Crystal  Symmetry  Case  Theory  Remark  Defect formation energy [eV]
tetragonal Ir4Pt5  I4/mmm, No. 139  neutral platinum vacancy defect (next to 6 Ir and 6 Pt), supercell size: 27 atoms, chemical potential limit: Ir-rich  HSE  doubtful: it includes the strain energy of another functional's geometry  1.08
monoclinic Co3Se4O10Cl2  C2/m, No. 12  neutral oxygen vacancy defect (site 2 of 3), supercell size: 38 atoms, reference: pure elements  r2SCAN+rVV10  doubtful: it includes the strain energy of another functional's geometry  2.85
rhombohedral Mg2Zn5STe6  R3m, No. 160  neutral tellurium vacancy defect (site 1 of 6), supercell size: 42 atoms, reference: pure elements  GGA-PBEsol  -  2.57
Hf5Te8  C2/m  neutral B interstitial, 26-atom cell, Hf-rich  SevenNet-l3i5 (machine-learned potential)  -  1.10
MoRu4Al3  P4/mmm  neutral Ru vacancy, 32-atom cell, from the pure elements  LAK  doubtful: it includes the strain energy of another functional's geometry  2.41
orthorhombic Fr2CdSe2  Ibam, No. 72  neutral selenium vacancy defect, supercell size: 30 atoms, reference: pure elements  r2SCAN+D3(BJ)-ATM  doubtful: it includes the strain energy of another functional's geometry  3.16
Cd2HgSe3  R3  neutral Cd vacancy (site 2 of 2), 24-atom cell, from the pure elements  MACE-MPA-0 (machine-learned potential)  -  2.44
cubic HfRh3B  Pm-3m, No. 221  neutral hafnium vacancy defect, supercell size: 35 atoms, reference: pure elements  MACE-MPA-0 (machine-learned potential)  -  4.37
orthorhombic CuRh2Sn2  Pmma, No. 51  neutral copper on the rhodium site (11-fold site), supercell size: 30 atoms, reference: pure elements  GGA-PBEsol  -  0.91
LaZrNi8B2  P6/mmm  neutral La-on-Ni antisite (6-fold site), 36-atom cell, from the pure elements  r2SCAN+rVV10  -  1.41
monoclinic Ga6N5As  Cm, No. 8  neutral gallium vacancy defect (site 5 of 6), supercell size: 24 atoms, reference: pure elements  PET-OMat-S (machine-learned potential)  doubtful: a label or description may not fit the structure that was computed  1.98
Ta2Nb2As5P3  Cm  neutral As-on-Ta antisite (next to 4 As, 1 Nb, 4 P and 2 Ta), 36-atom cell, from the pure elements  r2SCAN+rVV10+SOC  -  4.57
tetragonal Mg3Zn2Sn  P4/mmm, No. 123  neutral zinc on the tin site, supercell size: 54 atoms, reference: pure elements  GGA-PBEsol  doubtful  0.53
Hf3VC4  Pm-3m  neutral C vacancy (next to 6 Hf), 32-atom cell, from the pure elements  GGA-PBEsol  -  1.67
triclinic Ga4Al3Sb7  P1, No. 1  neutral aluminum on the gallium site (site 2 of 2), supercell size: 28 atoms, reference: pure elements  SCAN  doubtful: it includes the strain energy of another functional's geometry  -0.11
Mg3Y3CuZnAl  P-6  neutral Y vacancy, 27-atom cell, from the pure elements  r²SCAN  -  2.81
orthorhombic Pt5AgZn6  Cmmm, No. 65  neutral platinum vacancy defect (site 3 of 3), supercell size: 36 atoms, reference: pure elements  r²SCAN  -  1.43
monoclinic Cu6Zn5Ge  P2/m, No. 10  neutral copper vacancy defect (next to 4 Cu, 1 Ge and 7 Zn), supercell size: 24 atoms, reference: pure elements  GGA-PBEsol  -  0.55
monoclinic La6P5S  C2/m, No. 12  neutral phosphorus vacancy defect (site 2 of 3), supercell size: 36 atoms, reference: pure elements  r2SCAN+SOC  doubtful: it includes the strain energy of another functional's geometry  3.99
orthorhombic Ga2Al3P3Sb2  Imm2, No. 44  neutral antimony vacancy defect, supercell size: 30 atoms, reference: pure elements  LDA  doubtful: it includes the strain energy of another functional's geometry  3.09
tetragonal Ba2Pt3AgSn4  P-4m2, No. 115  neutral tin vacancy defect (site 3 of 3), supercell size: 30 atoms, reference: pure elements  GGA-PBEsol  -  1.87
cubic Cs2RbFeF6  Fm-3m, No. 225  neutral fluorine vacancy defect, supercell size: 30 atoms, reference: pure elements  GGA-PBEsol  -  4.10
monoclinic FeB2O4  C2/c, No. 15  neutral boron on the iron site, supercell size: 28 atoms, reference: pure elements  HSE  not the ground state; doubtful: two programs disagree under PBEsol  4.05
monoclinic Au4In3SnSb4  Cm, No. 8  neutral indium on the antimony site (site 2 of 4), supercell size: 36 atoms, reference: pure elements  BEEF-vdW  doubtful: it includes the strain energy of another functional's geometry  -0.63
triclinic In6P3As2Sb  P1, No. 1  neutral phosphorus on the arsenic site (site 1 of 2), supercell size: 36 atoms, reference: pure elements  r2SCAN+D4  -  0.02
V4Mo3Fe  P4/mmm  neutral V vacancy (8-fold site), 32-atom cell, from the pure elements  GGA-PBEsol  -  3.80
Ga2AlAs2Sb  Pm  neutral Al vacancy (next to 3 As and 1 Sb), 24-atom cell, from the pure elements  GGA-PBEsol  doubtful  2.72
monoclinic HgZn4Se2Te3  Cm, No. 8  neutral selenium vacancy defect (next to 1 Hg and 3 Zn), supercell size: 30 atoms, reference: pure elements  HSE  doubtful: it includes the strain energy of another functional's geometry  1.86
tetragonal BeGaAlSe4  I-4, No. 82  neutral beryllium vacancy defect, supercell size: 56 atoms, reference: pure elements  r²SCAN  -  3.29
Ti3Ta2NbRu6  P4mm  neutral Ru vacancy (next to 2 Nb and 6 Ti), 24-atom cell, from the pure elements  r²SCAN  -  1.89
tetragonal ordered GaP0.75Sb0.25  I-42m, No. 121  neutral gallium on the phosphorus site (site 2 of 2), supercell size: 32 atoms, reference: pure elements  GGA-PBEsol  doubtful  1.74
CaLa2In9  P4/mmm  neutral In vacancy (site 4 of 4), 24-atom cell, from the pure elements  PET-OMAD-S (machine-learned potential)  -  0.99